First-principles data

At the r²SCAN+U level, Lu2MgCrO6 [P-1] shows a Lu-site V_zz of -18.9 ×10²¹ V/m², an electric field gradient asymmetry η at the lutetium nucleus of 0.51, a magnitude of C_Q(Lu) of 1594 MHz, a frequency of the uppermost Lu NQR line of 332 MHz, a Mg-site V_zz of 1.54 ×10²¹ V/m² and an electric field gradient asymmetry η at the magnesium nucleus of 0.36.
According to r2SCAN meta-GGA, Ca6VN5 [P63/mcm, hexagonal] has a Ca-site V_zz of 3.22 ×10²¹ V/m², an electric field gradient asymmetry η at the calcium nucleus of 0.18, a magnitude of C_Q(Ca) of 3.18 MHz, a frequency of the uppermost Ca NQR line of 0.678 MHz, a V-site V_zz of 14.3 ×10²¹ V/m² and an electric field gradient asymmetry η at the vanadium nucleus of 0.00.
At the r2SCAN meta-GGA level, Zr2CuAg [P4mm, tetragonal] shows a Cu-site V_zz of -1.66 ×10²¹ V/m², an electric field gradient asymmetry η at the copper nucleus of 0.00, a magnitude of C_Q(Cu) of 8.86 MHz, a frequency of the uppermost Cu NQR line of 4.43 MHz, an Ag-site V_zz of -1.34 ×10²¹ V/m² and an electric field gradient asymmetry η at the silver nucleus of 0.00.
At the r2SCAN meta-GGA level, ZrRuIr2 [P4/mmm, tetragonal] shows a Zr-site V_zz of -1.21 ×10²¹ V/m², an electric field gradient asymmetry η at the zirconium nucleus of 0.00, a magnitude of C_Q(Zr) of 5.13 MHz and a frequency of the uppermost Zr NQR line of 1.54 MHz.
At the r2SCAN meta-GGA level, GdThAu2 [Pmn21, orthorhombic] shows a Gd-site V_zz of 7.65 ×10²¹ V/m², an electric field gradient asymmetry η at the gadolinium nucleus of 0.42, a magnitude of C_Q(Gd) of 235 MHz, a frequency of the uppermost Gd NQR line of 121 MHz, a Th-site V_zz of 20.7 ×10²¹ V/m² and an electric field gradient asymmetry η at the thorium nucleus of 0.12.
According to r2SCAN meta-GGA, Ca2Au4Al3 [Cmce] has a Ca-site V_zz of 0.99 ×10²¹ V/m², an electric field gradient asymmetry η at the calcium nucleus of 0.74, a magnitude of C_Q(Ca) of 0.972 MHz and a frequency of the uppermost Ca NQR line of 0.196 MHz.
According to r2SCAN meta-GGA, Sc4AuSbO [Cmcm, orthorhombic] has a Sb-site V_zz of -4.98 ×10²¹ V/m², an electric field gradient asymmetry η at the antimony nucleus of 0.20, a magnitude of C_Q(Sb) of 65.4 MHz, a frequency of the uppermost Sb NQR line of 19.5 MHz, an O-site V_zz of 2.61 ×10²¹ V/m² and an electric field gradient asymmetry η at the oxygen nucleus of 0.03.
At the r2SCAN meta-GGA level, La3Mg2Al [P4/mmm, tetragonal] shows a Mg-site V_zz of 0.33 ×10²¹ V/m², an electric field gradient asymmetry η at the magnesium nucleus of 0.00, a magnitude of C_Q(Mg) of 1.60 MHz, a frequency of the uppermost Mg NQR line of 0.479 MHz, an Al-site V_zz of -1.48 ×10²¹ V/m² and an electric field gradient asymmetry η at the aluminum nucleus of 0.00.
At the r²SCAN+rVV10 level, Fr3Ca2I2Br5 [I4/mmm, tetragonal] shows a Ca-site V_zz of 0.041 ×10²¹ V/m², an electric field gradient asymmetry η at the calcium nucleus of 0.00, a magnitude of C_Q(Ca) of 0.041 MHz, a frequency of the uppermost Ca NQR line of 0.009 MHz, an I-site V_zz of 6.82 ×10²¹ V/m² and an electric field gradient asymmetry η at the iodine nucleus of 0.00.
According to r²SCAN+U, Li2Mn2(SO4)3 [C2/c, monoclinic] has a Li-site V_zz of -0.064 ×10²¹ V/m², an electric field gradient asymmetry η at the lithium nucleus of 1, a magnitude of C_Q(Li) of 0.062 MHz, a frequency of the uppermost Li NQR line of 0.036 MHz, a Mn-site V_zz of -1.61 ×10²¹ V/m² and an electric field gradient asymmetry η at the manganese nucleus of 0.79.
At the r2SCAN meta-GGA level, Ca2Fe5B4 [Fmmm, orthorhombic] shows a Ca-site V_zz of -3.43 ×10²¹ V/m², an electric field gradient asymmetry η at the calcium nucleus of 0.49, a magnitude of C_Q(Ca) of 3.39 MHz, a frequency of the uppermost Ca NQR line of 0.708 MHz, a B-site V_zz of 0.74 ×10²¹ V/m² and an electric field gradient asymmetry η at the boron nucleus of 0.04.
According to r2SCAN meta-GGA, CaTiIr [P4/nmm, tetragonal] has a Ca-site V_zz of -0.73 ×10²¹ V/m², an electric field gradient asymmetry η at the calcium nucleus of 0.00, a magnitude of C_Q(Ca) of 0.717 MHz, a frequency of the uppermost Ca NQR line of 0.154 MHz, a Ti-site V_zz of 2.63 ×10²¹ V/m² and an electric field gradient asymmetry η at the titanium nucleus of 0.00.
At the r2SCAN meta-GGA level, BeP [C2/m, monoclinic] shows a Be-site V_zz of 0.14 ×10²¹ V/m², an electric field gradient asymmetry η at the beryllium nucleus of 0.62, a magnitude of C_Q(Be) of 0.179 MHz, a frequency of the uppermost Be NQR line of 0.095 MHz, a P-site V_zz of 8.96 ×10²¹ V/m² and an electric field gradient asymmetry η at the phosphorus nucleus of 0.02.
According to r²SCAN+U+rVV10, Na2InVBr6 [P1, triclinic] has an In-site V_zz of 0.95 ×10²¹ V/m², an electric field gradient asymmetry η at the indium nucleus of 0.16, a magnitude of C_Q(In) of 17.8 MHz, a frequency of the uppermost In NQR line of 2.96 MHz, a V-site V_zz of 6.41 ×10²¹ V/m² and an electric field gradient asymmetry η at the vanadium nucleus of 0.51.
At the r2SCAN meta-GGA level, BaMgRhSi [P4/nmm, tetragonal] shows a Ba-site V_zz of -12.5 ×10²¹ V/m², an electric field gradient asymmetry η at the barium nucleus of 0.00, a magnitude of C_Q(Ba) of 71.1 MHz, a frequency of the uppermost Ba NQR line of 35.6 MHz, a Mg-site V_zz of 0.45 ×10²¹ V/m² and an electric field gradient asymmetry η at the magnesium nucleus of 0.00.
At the r²SCAN+rVV10 level, Cs2SiSe3 [C2/m, monoclinic] shows a Si-site V_zz of -3.18 ×10²¹ V/m² and an electric field gradient asymmetry η at the silicon nucleus of 0.75.
According to r²SCAN+U+rVV10, RbCaCoCl5 [C2/c, monoclinic] has a Rb-site V_zz of 4.54 ×10²¹ V/m², an electric field gradient asymmetry η at the rubidium nucleus of 0.27, a magnitude of C_Q(Rb) of 14.7 MHz, a frequency of the uppermost Rb NQR line of 7.42 MHz, a Ca-site V_zz of -3.21 ×10²¹ V/m² and an electric field gradient asymmetry η at the calcium nucleus of 0.26.
At the r2SCAN meta-GGA level, Mg2PdAl [P63/mmc] shows a Mg-site V_zz of -0.54 ×10²¹ V/m², an electric field gradient asymmetry η at the magnesium nucleus of 0.00, a magnitude of C_Q(Mg) of 2.62 MHz, a frequency of the uppermost Mg NQR line of 0.785 MHz, a Pd-site V_zz of -1.79 ×10²¹ V/m² and an electric field gradient asymmetry η at the palladium nucleus of 0.00.
At the r2SCAN meta-GGA level, Sr5Ca6La [Immm, orthorhombic] shows a La-site V_zz of -2.68 ×10²¹ V/m², an electric field gradient asymmetry η at the lanthanum nucleus of 0.14, a magnitude of C_Q(La) of 13.4 MHz and a frequency of the uppermost La NQR line of 2.86 MHz.
According to r²SCAN+rVV10, C12H12CuN10O2 [P21/c, monoclinic] has a Cu-site V_zz of -14.8 ×10²¹ V/m², an electric field gradient asymmetry η at the copper nucleus of 0.11, a magnitude of C_Q(Cu) of 78.9 MHz, a frequency of the uppermost Cu NQR line of 39.5 MHz, an O-site V_zz of -12.2 ×10²¹ V/m² and an electric field gradient asymmetry η at the oxygen nucleus of 0.88.
At the r2SCAN meta-GGA level, Na2BSO4F3 [P-1, triclinic] shows a B-site V_zz of -0.25 ×10²¹ V/m², an electric field gradient asymmetry η at the boron nucleus of 0.28, a magnitude of C_Q(B) of 0.247 MHz, a frequency of the uppermost B NQR line of 0.125 MHz, a S-site V_zz of 5.19 ×10²¹ V/m² and an electric field gradient asymmetry η at the sulfur nucleus of 0.10.
At the r2SCAN meta-GGA level, NaBa3SbO6 [R-3c, rhombohedral] shows a Na-site V_zz of -1.50 ×10²¹ V/m², an electric field gradient asymmetry η at the sodium nucleus of 0.00, a magnitude of C_Q(Na) of 3.76 MHz, a frequency of the uppermost Na NQR line of 1.88 MHz, a Ba-site V_zz of -12.3 ×10²¹ V/m² and an electric field gradient asymmetry η at the barium nucleus of 0.70.
According to r2SCAN meta-GGA, SrMnFeC2 [I-4m2, tetragonal] has a Sr-site V_zz of -7.43 ×10²¹ V/m², an electric field gradient asymmetry η at the strontium nucleus of 0.00, a magnitude of C_Q(Sr) of 54.8 MHz, a frequency of the uppermost Sr NQR line of 9.13 MHz, a Mn-site V_zz of 8.64 ×10²¹ V/m² and an electric field gradient asymmetry η at the manganese nucleus of 0.00.
According to r2SCAN meta-GGA, LaMgNiAl [Cmc21, orthorhombic] has an Al-site V_zz of 1.11 ×10²¹ V/m², an electric field gradient asymmetry η at the aluminum nucleus of 0.01, a magnitude of C_Q(Al) of 3.92 MHz and a frequency of the uppermost Al NQR line of 1.18 MHz.
At the r2SCAN meta-GGA level, Sr2Fe4CP3 [Amm2, orthorhombic] shows a Fe-site V_zz of 2.39 ×10²¹ V/m², an electric field gradient asymmetry η at the iron nucleus of 0.26, a C-site V_zz of 2.39 ×10²¹ V/m² and an electric field gradient asymmetry η at the carbon nucleus of 0.12.
According to r2SCAN meta-GGA, CaMg14Bi [Amm2, orthorhombic] has a Ca-site V_zz of 0.67 ×10²¹ V/m², an electric field gradient asymmetry η at the calcium nucleus of 0.49, a magnitude of C_Q(Ca) of 0.659 MHz, a frequency of the uppermost Ca NQR line of 0.138 MHz, a Bi-site V_zz of -45.3 ×10²¹ V/m² and an electric field gradient asymmetry η at the bismuth nucleus of 0.69.
According to r²SCAN+rVV10, C12H8O14Sr2 [P-1, triclinic] has a Sr-site V_zz of -3.67 ×10²¹ V/m², an electric field gradient asymmetry η at the strontium nucleus of 0.48, a magnitude of C_Q(Sr) of 27.1 MHz and a frequency of the uppermost Sr NQR line of 4.43 MHz.
At the r2SCAN meta-GGA level, MgPdIn4 [Cmcm] shows a Mg-site V_zz of 1.79 ×10²¹ V/m², an electric field gradient asymmetry η at the magnesium nucleus of 0.26, a magnitude of C_Q(Mg) of 8.62 MHz, a frequency of the uppermost Mg NQR line of 2.55 MHz, a Pd-site V_zz of -1.63 ×10²¹ V/m² and an electric field gradient asymmetry η at the palladium nucleus of 0.46.
According to r2SCAN meta-GGA, TlNiPuS3 [Cmcm] has a Tl-site V_zz of 1.84 ×10²¹ V/m², an electric field gradient asymmetry η at the thallium nucleus of 0.75, a Ni-site V_zz of -10.3 ×10²¹ V/m², an electric field gradient asymmetry η at the nickel nucleus of 0.31, a magnitude of C_Q(Ni) of 40.2 MHz and a frequency of the uppermost Ni NQR line of 20.4 MHz.
According to r2SCAN meta-GGA, LiDyZrS4 [Imma] has a Li-site V_zz of 0.016 ×10²¹ V/m², an electric field gradient asymmetry η at the lithium nucleus of 0.25, a magnitude of C_Q(Li) of 0.016 MHz, a frequency of the uppermost Li NQR line of 0.008 MHz, a Zr-site V_zz of -3.37 ×10²¹ V/m² and an electric field gradient asymmetry η at the zirconium nucleus of 0.03.
According to r2SCAN meta-GGA, CaLaAg2 [P4/mmm, tetragonal] has a Ca-site V_zz of 0.04 ×10²¹ V/m², an electric field gradient asymmetry η at the calcium nucleus of 0.00, a magnitude of C_Q(Ca) of 0.041 MHz, a frequency of the uppermost Ca NQR line of 0.009 MHz, a La-site V_zz of -5.26 ×10²¹ V/m² and an electric field gradient asymmetry η at the lanthanum nucleus of 0.00.
According to r2SCAN meta-GGA, Ba2Sc2O5 [Pnma] has a Ba-site V_zz of 8.50 ×10²¹ V/m², an electric field gradient asymmetry η at the barium nucleus of 0.48, a magnitude of C_Q(Ba) of 48.5 MHz and a frequency of the uppermost Ba NQR line of 25.2 MHz.